Task: estimate the SevenNet-0 (machine-learned potential) result for KLaSn2O6 (space group I-42m).
Answer: average volume per atom 13.7 Å³/atom

Task: estimate the HSE06 hybrid DFT result for GeN4OSeSi3 (space group P1) (ordered P1 structure with 38% unlike-atom pairs) (remark: doubtful: it includes the strain energy of another functional's geometry).
Answer: energy per atom referenced to the P1-ordered phase with 46% unlike pairs 5.812 meV atom⁻¹

Task: estimate the DFT (PBEsol) result for InGa3N4 (space group P-4m2) (+2.4% biaxial strain in the (001) plane).
Answer: strain energy 9.083 meV atom⁻¹ and average in-plane stress (tensile positive) 4.864 GPa

Q: What does DFT-LDA give for B2NP (space group P3m1)?
A: The elastic-constant Debye temperature TD is 1264 K.